crystal, symmetry, functional, remark, "energy of mixing ΔE_mix (reference states: In2GaAlAs4 and In2GaAlSb4, both in space group I-4) [meV atom⁻¹]"
In2GaAlSb2As2, "P1, triclinic", DFT-LDA, doubtful: it includes the strain energy of another functional's geometry, 11.09